Within rVV10+SOC, barium digermanide (P6/mmm) (in the BaSi2 lattice) is found to have a theoretical electronic band gap of 0.00 eV. Measurements on unstrained BaGe2 (orthorhombic, Pnma) find a band gap of 1.0 eV.
Ce2GeBr2 (P-3m1) was studied in MS0, where its theoretical electronic band gap equals 0.00 eV.